First-principles data

Compound; Case; Functional; Remark; Ea(from adsorbed state, 250 °C) in the Arrhenius rate law [eV]; log10 of the prefactor of the reaction from the adsorbed state in s⁻¹ at 250 °C; log10 of the rate constant from the adsorbed state in s⁻¹ at 250 °C; lg(k_rev/s⁻¹), T = 250 °C; log10 of the reaction probability at 250 °C
methylated amorphous SiO2 (a model of SiOCH), with 2.8 Si-CH3 and 1.4 OH per nm²; reaction O-H* + WCl5 → O-WCl4* + HCl, 1.45 nm² cell, gas at 10 Pa; transition-state theory on r²SCAN+rVV10; "this method missed its lab check on sticking probabilities; one patch of a glass that a learned potential made; the slab may have a lower form"; 0.51; 12.4; 7.6; 8.8; -2.3